Calculated properties

With r²SCAN, we obtain for Al on Hf's site in Hf [P63/mmc] (remark: not checked against measurements) an E_sol(Al) vs. bulk Al of -0.67 eV. With scalar-relativistic ωB97M-V, we obtain for a system of two uncharged Al atoms in free space (head-on impact, CM-frame energies, lowest electronic state obtained) (remark: not checked against measurements) a distance of closest approach at 1 eV of 1.892 Å, a distance of closest approach at 3 eV of 1.743 Å, a distance of closest approach at 10 eV of 1.472 Å, a distance of closest approach at 30 eV of 1.135 Å, a distance of closest approach at 100 eV of 0.813 Å and a distance of closest approach at 300 eV of 0.594 Å. With r2SCAN on r2SCAN+rVV10 geometries, we obtain for a C atom (bonded to 3 H and N; one of 2 alike) of intact adsorbed 1,3-dimethylimidazol-2-ylidene on amorphous SiO2 surface at a coverage of 4.1 Si-CH3 groups per nm² (adsorbate coverage of 0.69 per nm²) (remark: one small patch, and a learned potential made the glass) a net Bader charge of the carbon atom in the ground state of 0.30 e, a Bader charge on core-ionised C, counting the hole's positive charge of -0.75 e, an adsorbate's uptake of Bader electrons in response to core ionisation (overstates the charge transfer) of 0.12 and a difference between the highest and lowest initial-state C 1s shifts of like atoms of 0.21 eV. Calculations on a Ga atom (bonded to 5 O; 2.91 Å from the defect) at an O vacancy holding two H (charge +2; as one H on metal and a hydroxyl; the missing O was bonded to 2 In and 1 Zn; nearest metals In at 2.0 Å, In at 2.3 Å, Zn at 2.7 Å, Ga at 3.4 Å and Ga at 3.6 Å) in glassy InGaZnO4 with r²SCAN (remark: such values missed their lab check; a learned potential made the glass; the structure isn't a minimum in HSE06) yield a ⁷¹Ga quadrupolar coupling constant C_Q of 7.7 MHz and an asymmetry ηQ of the quadrupole coupling tensor of 0.33. With r2SCAN-D4//ωB97X-D3(BJ), we obtain for the gas-phase reaction e + BBr3(CO) → BBr2(CO) + Br⁺ + 2e (remark: not checked against measurements) a minimum energy thermochemically required for the reaction at 0 K of 14.41 eV. Calculations on a Ge dangling bond (backed by three O) near the interface of GeO2 on Ge(001) (3.7 Å into the amorphous GeO2 from interface 2, total charge 0, reaction: Ge-H + H2O → Ge-OH + H2) with r2SCAN + transition-state theory with a kT/h prefactor (remark: one path at one site in one model; the products have a lower arrangement; not checked against measurements) yield a base-10 logarithm of the reverse rate constant (s⁻¹) including zero-point energy at 125 °C of -7.5 and a base-10 logarithm of the reverse rate constant (s⁻¹) including zero-point energy at 400 °C of 1.0. Calculations on Si at the (11-24)[1-100] symmetric tilt grain boundary in hcp Ru (substituting on the most compressed Ru site, one solute atom per 0.65 nm²) with r²SCAN (remark: this method missed its lab check) yield a ΔE_seg (bulk Ru substitutional reference, negative = exothermic segregation) of -0.21 eV. With r2SCAN+rVV10, we obtain for a freestanding (010)-oriented ZrO2 thin film 6 cation layers thick, cut from the ferroelectric orthorhombic Pca2_1 phase (c as polar axis, peroxo groups on both surfaces from 2 additional O per 27 Å² on each) (remark: not checked against measurements) a relative change in interlayer spacing from the bulk value for cation layers 1 and 2 (layer 1 at the surface, mean of the two faces) of 0.3 %, a relative change in interlayer spacing from the bulk value for cation layers 2 and 3 (layer 1 at the surface, mean of the two faces) of 0.0 % and a relative change in interlayer spacing from the bulk value for cation layers 3 and 4 (layer 1 at the surface, mean of the two faces) of -0.1 %. With PBE0-D3(BJ)//ωB97X-D3(BJ), we obtain for the gas-phase DEA channel BH(OH)2 + e⁻ → BH(OH) + OH⁻ (remark: not checked against measurements) a minimum energy thermochemically required for the reaction at 0 K of 4.63 eV. With HSE06, we obtain for a single Ti atom adsorbed on the Se side of free-standing 2H Janus WSSe monolayer (remark: the same atoms are lower as another defect; such values missed their lab check) a trap level Et − Ev (+/0) of 1.32 eV, a trap depth Ec − Et (+/0) of 0.92 eV, an ε(+1/0) − E_vac of -4.49 eV, a trap level Et − Ev (0/−) of 2.55 eV, a trap depth Ec − Et (0/−) of -0.31 eV and an ε(0/-1) − E_vac of -3.27 eV. With DD-RSH-CAM, we obtain for a ruthenium substitutional on indium (Ru_In) in hexagonal indium nitride (remark: an unsure finite-size correction; less sure for a partly filled d or f shell; this method missed its lab check) a trap level Et − Ev (3+/2+) of 0.45 eV and a trap depth Ec − Et (3+/2+) of 0.23 eV. Calculations on tetrakis(dimethylamido)zirconium adsorbed on amorphous Al2O3 film surface with an areal OH density of 7.2/nm² (1.11 nm² supercell) with transition-state theory on rev-vdW-DF2//r2SCAN+rVV10 (remark: not checked against measurements; crowded by its periodic images; includes a surface proton's move; one patch of a glass that a learned potential made; the slab has a lower form) yield an Arrhenius activation energy of molecular desorption at 250 °C of 1.66 eV, a log10(k_des/s⁻¹) for molecular desorption at 150 °C of 4.1, a log10(k_des/s⁻¹) for molecular desorption at 250 °C of 7.9, a log10(k_des/s⁻¹) for molecular desorption at 350 °C of 10.4 and a log10(k_des/s⁻¹) for molecular desorption at 450 °C of 12.3. With rev-vdW-DF2, we obtain for Ti_6 cluster on graphene (no chemical reaction with the support) (remark: the same calculation in r2SCAN+rVV10 missed its lab check) an energy of the heaped or upright form less the flat-lying form of -0.95 eV. With ωB97M(2)//PBE0-D3(BJ), we obtain for the gas-phase reaction AlMe2(NHEt) → AlMe2(NH2) + C2H4 (remark: not checked against measurements) a reaction enthalpy ΔHr at T = 298 K of 63.8 kJ/mol. With r2SCAN+rVV10, we obtain for a freestanding (011)-oriented HfO2 thin film 8 cation layers thick, cut from the ferroelectric orthorhombic Pca2_1 phase (polar axis: c, supercell: 1×2, negative-to-positive face transfer: 1 O²⁻ per 74 Å²) (remark: not checked against measurements) a mean Bader charge of the cations in cation layer 7 from the face the polarization points toward of 2.65 e and a mean Bader charge of the cations in cation layer 8 from the face the polarization points toward of 2.59 e. Calculations on the reaction WCl5 → WCl4* + Cl* on bare Cu(111) surface (0.88 nm² supercell) with rev-vdW-DF2//r2SCAN+rVV10 (remark: not checked against measurements) yield an E(adsorbed products) − E(separated reactants) of -2.16 eV. With ωB97M-V/SMD//B3LYP-D4, we obtain for the third transition state in the aqueous cleavage of the Si-Si bond of SiH2(OH)-SiF3 (a cluster model of silicon) by HF2⁻ (3 further explicit waters, etchant at 1 mol/L, associative path; at this point: Si-F forms and H transfer) an IAO-derived charge of the silicon center of 1.43 e, a partial charge on the leaving silicon from intrinsic atomic orbital analysis of 0.97 e and a WBI(Si–F, forming) of 0.19. With ωB97X-D3(BJ), we obtain for gaseous Zn(EtCp)2⁺ (doublet, cation of: bis(ethylcyclopentadienyl)zinc) a min. Zn-C distance (centre to ligand) of 2.045 Å, a longest centre–ligand distance r_max(Zn–C) of 3.454 Å and a EtCp-Zn-EtCp angle of 154 degrees. Calculations on the gas-phase dissociative electron attachment e⁻ + SiFI3 → SiFI2 + I⁻ with PBE0-D3(BJ)//ωB97X-D3(BJ) (remark: not checked against measurements) yield a minimum energy thermochemically required for the reaction at 0 K of -0.01 eV. Calculations on the antipolar Pbca phase of ZrO2 with Cd substituted on 6.25% of the cation sites and 3.12% of the O sites vacant for charge compensation (zero stress, one Zr30Cd2O62 special quasirandom structure (SQS)) with r2SCAN+rVV10 (remark: not checked against measurements) yield a relative energy (polar Pca2_1 phase = 0) of -15.9 meV per formula unit. With rev-vdW-DF2, we obtain for scission of surface-bound Mo(CH2CHCH2)(CO)2 into surface-bound Mo(CO)2 and CH2CHCH2 on Mo(110) (remark: this method puts whole depositions too far uphill) a reaction energy relative to isolated adsorbed species, without coadsorbate interactions of -0.18 eV. Calculations on the gas-phase dissociation AlMe2(SiMe3) → AlMe2 + SiMe3 with ωB97M-V//ωB97X-D3(BJ) (remark: not checked against measurements) yield a bond dissociation energy at 0 K of 3.03 eV. With DD-PBE0 on HSE06 geometries, we obtain for Al on Si's site next to interstitial Co in diamond cubic Si [Fd-3m] (charge 0, spin 1, about C3v symmetry, nucleus: Al with 4 Si at 2.38 to 2.47 Å and 1 Co at 2.42 Å, part of the defect, 2.42 Å from the atom with the most spin) an aluminum-27 nuclear quadrupole coupling eQV_zz/h of -11.4 MHz and a Voronoi atomic spin population ρ of 0.073 electrons. With PBEsol, we obtain for Ce-alloyed polar Pca2₁ HfO2 with Ce on 6.25% of cation sites (biaxially strained (+3%) (111) film, single Hf30Ce2O64 SQS, coherent polarization reversal, O-crossing path through Pbcm (cation planes traversed)) (remark: the same calculation in r2SCAN+rVV10 missed its lab check; real films switch at far lower fields) an intrinsic coercive field from the maximum slope of the switching path, forward of 18.8 MV/cm and an intrinsic Ec from the steepest slope of the path (backward) of 18.6 MV/cm.